VN (space group P-6m2), Pd diffusion by exchange with a vacancy, V-site substitutional–vacancy pair, vacancy also on the V site | RPBE on r2SCAN geometries (remark: not checked against measurements; a structure wasn't relaxed in its final electronic state; activation energies built on it missed their lab check) | migration energy in the (001) plane 2.91 eV | upper bound on the barrier to 3D long-range migration, Em 2.91 eV
diffusion of the interstitial F along the Σ5 (310)[001] symmetric tilt grain boundary in L12 Al3Sc | GGA-PBEsol (remark: not checked against measurements; may depend on the cell's width) | migration barrier Em, [001] direction 0.69 eV | lowest-direction migration energy relative to bulk 0.18 eV | migration barrier in the easiest direction minus the bulk's, plus the segregation energy -1.09 eV
BN (space group F-43m), Sb hopping between interstitial positions, path: the lowest for long-range travel, charge -1 | GGA-PBEsol (remark: not checked against measurements) | activation barrier for hopping 5.43 eV
V2AlC (space group P6_3/mmc), Ni diffusion by exchange with a vacancy, Al-site substitutional–vacancy pair, vacancy also on the Al site | optB86b-vdW on r2SCAN geometries (remark: not checked against measurements; activation energies built on it missed their lab check) | migration energy in the (001) plane 0.80 eV | energy of the highest solute–vacancy exchange transition state above the lowest-energy solute–vacancy pair 0.80 eV
cubic Y2O3, Ti hopping between interstitial positions, path: the lowest for long-range travel, charge +4 | r²SCAN (remark: depends on the cell's size; not checked against measurements) | activation barrier for hopping 1.95 eV | ΔVm (> 0 if the migration barrier rises under compression) -1.4 Å^3 | lowest slope of migration energy vs. tensile biaxial strain in the (001) plane among hop orientations -186 meV/% | dE_m/dε for in-plane biaxial strain, (001) plane (ε > 0 in tension, max. over orientations) 142 meV/% | min. dE_m/dε over orientations (uniaxial stress ∥ [110], tensile ε > 0) -166 meV/% | largest (most positive) strain coefficient of the migration energy among orientations, under uniaxial tension along [110] 152 meV/%
Ni2Si (space group Pnma), Li diffusion by exchange with a vacancy, Ni sublattice, paired with V_Ni, lattice parameters b < a < c | PBEsol on r2SCAN geometries (remark: not checked against measurements; activation energies built on it missed their lab check) | activation energy for migration in the [010] direction 1.43 eV | upper-bound migration barrier for diffusion in the (001) plane 1.47 eV | upper bound on the barrier to 3D long-range migration, Em 1.55 eV | energy of the highest solute–vacancy exchange transition state above the lowest-energy solute–vacancy pair 1.37 eV
Nb4N3 (space group I4/mmm), Ag migration by the vacancy mechanism, on Nb's site, paired with a vacancy of Nb | HSE06 on r2SCAN geometries (remark: not checked against measurements; a hybrid on so coarse a k-mesh is unreliable in a metal; activation energies built on it missed their lab check) | migration energy in the (001) plane 4.12 eV
ScAl (space group Pm-3m), Na migration by the vacancy mechanism, on Sc's site, paired with a vacancy of Sc | RPBE on r2SCAN geometries (remark: not checked against measurements; the whole cell distorts, so it may depend on the cell's size; an upper bound; activation energies built on it missed their lab check) | migration energy for three-dimensional diffusion 1.50 eV | energy of the highest solute–vacancy exchange transition state above the lowest-energy solute–vacancy pair 1.01 eV
WSi2 (space group I4/mmm), Hf diffusion by exchange with a vacancy, W-site substitutional–vacancy pair, vacancy also on the W site | RPBE on r2SCAN geometries (remark: not checked against measurements; an upper bound; activation energies built on it missed their lab check) | migration energy in the (001) plane 6.43 eV | upper bound on the barrier to 3D long-range migration, Em 9.06 eV | energy of the highest solute–vacancy exchange transition state above the lowest-energy solute–vacancy pair 4.72 eV
Mo3Si (space group Pm-3n), Na diffusion by exchange with a vacancy, Mo-site substitutional–vacancy pair, vacancy also on the Mo site | optB86b-vdW on r2SCAN geometries (remark: not checked against measurements; activation energies built on it missed their lab check) | activation energy for migration in the [010] direction 3.38 eV | upper bound on the barrier to 3D long-range migration, Em 3.61 eV | energy of the highest solute–vacancy exchange transition state above the lowest-energy solute–vacancy pair 3.38 eV
Ta4N5 (space group I4/m), Nb hopping between interstitial positions | optB86b-vdW on r2SCAN geometries (remark: not checked against measurements) | activation energy for migration in the [001] direction 5.34 eV | upper bound on the barrier to 3D long-range migration, Em 5.34 eV | highest saddle-point energy along the Nb diffusion path relative to bulk Nb 5.58 eV
zinc-blende GaP (space group F-43m), As migration by the vacancy mechanism, path: the lowest for long-range travel, on P's site, paired with a vacancy of P, charge -1 | r²SCAN (remark: not checked against measurements) | activation barrier for hopping 2.58 eV
W (space group Pm-3n), Fe diffusion by exchange with a vacancy, W-site substitutional–vacancy pair, vacancy also on the W site | RPBE on r2SCAN geometries (remark: not checked against measurements) | migration energy for three-dimensional diffusion 2.79 eV | energy of the highest solute–vacancy exchange transition state above the lowest-energy solute–vacancy pair 2.27 eV | solute–vacancy binding energy (positive = attractive) 0.05 eV
Nb2N (space group P-31m), Sb diffusion by exchange with a vacancy, Nb-site substitutional–vacancy pair, vacancy also on the Nb site | r²SCAN (remark: not checked against measurements; activation energies built on it missed their lab check) | migration energy in the (001) plane 4.10 eV | upper bound on the barrier to 3D long-range migration, Em 4.43 eV | energy of the highest solute–vacancy exchange transition state above the lowest-energy solute–vacancy pair 4.10 eV
HfC (space group Fm-3m), In diffusion by exchange with a vacancy, C-site substitutional–vacancy pair, vacancy also on the C site | PBEsol on r2SCAN geometries (remark: not checked against measurements; activation energies built on it missed their lab check) | migration energy for three-dimensional diffusion 3.56 eV | energy of the highest solute–vacancy exchange transition state above the lowest-energy solute–vacancy pair 2.39 eV
TaN (space group P-6m2), Hf diffusion by exchange with a vacancy, Ta-site substitutional–vacancy pair, vacancy also on the Ta site | PBEsol on r2SCAN geometries (remark: not checked against measurements; activation energies built on it missed their lab check) | migration energy in the (001) plane 3.83 eV | upper bound on the barrier to 3D long-range migration, Em 3.98 eV | energy of the highest solute–vacancy exchange transition state above the lowest-energy solute–vacancy pair 3.04 eV
WN (space group Pm-3m), Ga hopping between interstitial positions | r²SCAN (remark: not checked against measurements) | migration energy for three-dimensional diffusion 5.63 eV | highest saddle-point energy along the Ga diffusion path relative to bulk Ga 6.97 eV
Ta2AlC (space group P6_3/mmc), Mo diffusion by exchange with a vacancy, Al-site substitutional–vacancy pair, vacancy also on the Al site | RPBE on r2SCAN geometries (remark: not checked against measurements; activation energies built on it missed their lab check) | migration energy in the (001) plane 1.26 eV | energy of the highest solute–vacancy exchange transition state above the lowest-energy solute–vacancy pair 1.26 eV
MoN (space group Pnma), Y migration by the vacancy mechanism, on Mo's site, paired with a vacancy of Mo, axes b < c < a | optB86b-vdW on r2SCAN geometries (remark: not checked against measurements; the perfect host can distort, which makes this less sure; a structure wasn't relaxed in its final electronic state; activation energies built on it missed their lab check) | activation energy for migration in the [010] direction 3.39 eV | upper-bound migration barrier for diffusion in the (100) plane 3.59 eV | upper bound on the barrier to 3D long-range migration, Em 3.73 eV | energy of the highest solute–vacancy exchange transition state above the lowest-energy solute–vacancy pair 0.97 eV
MoC (space group P-6m2), Mg hopping between interstitial positions | optB86b-vdW on r2SCAN geometries (remark: not checked against measurements) | migration energy in the (001) plane 1.48 eV | upper bound on the barrier to 3D long-range migration, Em 3.68 eV | highest saddle-point energy along the Mg diffusion path relative to bulk Mg 9.35 eV
Ni2Al3 (space group P-3m1), Mo diffusion by exchange with a vacancy, Ni-site substitutional–vacancy pair, vacancy also on the Ni site | PBEsol on r2SCAN geometries (remark: not checked against measurements; an upper bound; activation energies built on it missed their lab check) | migration energy in the (001) plane 2.47 eV | upper bound on the barrier to 3D long-range migration, Em 3.21 eV | energy of the highest solute–vacancy exchange transition state above the lowest-energy solute–vacancy pair 2.02 eV
NbN (space group P-6m2), Ni migration by the vacancy mechanism, on Nb's site, paired with a vacancy of Nb | RPBE on r2SCAN geometries (remark: not checked against measurements; activation energies built on it missed their lab check) | migration energy in the (001) plane 2.47 eV | upper bound on the barrier to 3D long-range migration, Em 3.33 eV | energy of the highest solute–vacancy exchange transition state above the lowest-energy solute–vacancy pair 1.37 eV